1. ordered In0.25Al0.75P0.25As0.75 (space group R3m): RS-DDH calculated width of the largest electronic gap close to E_F 2.120 eV, calculated occupied-unoccupied gap 2.120 eV